TASK predicts that the (100) facet of Fe<sub>2</sub>PdNi<sub>2</sub> in No. 127 (thickness t = 10.1 Å) has a work function of 3.82 eV. rVV10 predicts that ThOPo in P4/nmm has a formation energy per atom of -2.56 eV per atom. DFT (PBEsol) gives Fr3Bi in Fm-3m a formation energy per atom of -0.29 eV per atom. r2SCAN+D3(BJ)-ATM predicts that the (010) facet of ordered InAs<sub>0.25</sub>Sb<sub>0.75</sub> in No. 12 (thickness t = 6.2 Å) (remark: doubtful: it includes the strain energy of another functional's geometry) has a surface formation energy of 0.67 J/m². r2SCAN meta-GGA predicts that S at the Cl position in Sr<sub>2</sub>CuO<sub>2</sub>Cl in No. 166 (1 out of 4) (remark: doubtful: the run may have ended in a false, metastable or unconverged electronic or spin state) has a largest local magnetic moment (spin contribution) of 0.196 Bohr magnetons. r2SCAN meta-GGA predicts that the (11-20) facet of ordered BaS<sub>0.25</sub>Se<sub>0.75</sub> in No. 166 (thickness t = 6.9 Å) has a surface formation energy of 0.74 J/m². DFT (PBEsol) predicts that vanadium at the In position in rock-salt indium monoselenide in No. 225 (dopant: V, 6.25%) has a density of states within about 0.4 eV of the Fermi energy of 0.409 states/eV per atom, a spin polarization near the Fermi level of 0.28 %, a total magnetization of the cell of 2.523 Bohr magnetons and a largest local magnetic moment (spin contribution) of 2.139 Bohr magnetons. r2SCAN meta-GGA gives W<sub>2</sub>RuNi<sub>2</sub>Si<sub>4</sub> in No. 156 a formation energy per atom of -0.08 eV per atom. HSE06 hybrid DFT gives the (110) facet of CsCl-type potassium fluoride (thickness t = 9.0 Å) a calculated direct gap E<sub>g</sub>,dir of 6.255 eV. Experimentally, bulk KF (rocksalt, Fm-3m) has a band gap of 10.7 eV. r2SCAN meta-GGA predicts that Ge at the Ga position (5-fold site) in SrAu<sub>2</sub>Ga<sub>2</sub> in No. 67 (1 out of 12) has a density of states within about 0.4 eV of the Fermi energy of 0.396 states/eV per atom. r2SCAN meta-GGA gives La8Ir3RhAu3 in R-3m a density of states within about 0.4 eV of the Fermi energy of 0.586 states/eV per atom. r2SCAN meta-GGA gives KNa<sub>2</sub>Au<sub>3</sub>P<sub>2</sub> in No. 166 a direction-averaged hole mass m<sub>h</sub> (harmonic mean) of 0.259 m_e, a G<sub>Hill</sub> of 12.06 GPa, a Young's modulus (Voigt–Reuss–Hill average) of 32.40 GPa, an elastic constant C<sub>11</sub> of 45.11 GPa, an elastic constant C<sub>12</sub> of 27.04 GPa and an elastic constant C<sub>13</sub> of 24.97 GPa.